r²SCAN run on GaAs (F-43m) with Zr on 6.25% of the Ga sites (1.4×10²¹ cm⁻³), periodic array of neutral dopants, at the undoped r2SCAN lattice, no spin-orbit coupling (remark: not checked against measurements) finished: mean energy of the lowest minority-spin Zr d level in the conduction band above the valence band edge = 2.14 eV, bottom of the lowest-lying minority-spin zirconium d band in the conduction band above the valence-band edge = 1.63 eV, upper band edge of the lowest minority-channel Zr d state in the conduction band relative to the VBM = 2.89 eV, occupation of the lowest minority-spin Zr d level in the conduction band = 0.0 %, share on Zr of the lowest minority-spin Zr d level in the conduction band = 42 %